Simulation summary

formula & space group & case & method & average surface energy [J m⁻²] & average tensile surface stress (τ$_{11}$ + τ$_{22}$)/2 [N/m] \\
\hline
BaSn5 & P6/mmm & (10-10) surface, ending in BaSn over 2 Sn and, on the other side, ending in 2 Sn over 2 Sn & r2SCAN & 0.44 & 0.0 \\